First-principles data

1. Ta5NbRu6 in C2/m, at 4 GPa: PBEsol volume 15.3 Å³/atom
2. orthorhombic In2N5Sc2Y in Imm2, (001) in-plane biaxial strain of -2%: LDA mean electron mass 0.26 m_e
3. KNaMgF4 in I4mm, -3.6% biaxial strain in the (001) plane, other dimensions held: mBJ mean electron mass 0.64 m_e
4. hexagonal GeIrNi in P63/mmc: SevenNet-l3i5 (machine-learned potential) lowest optical phonon at the zone centre (negative if imaginary) -49.91 cm⁻¹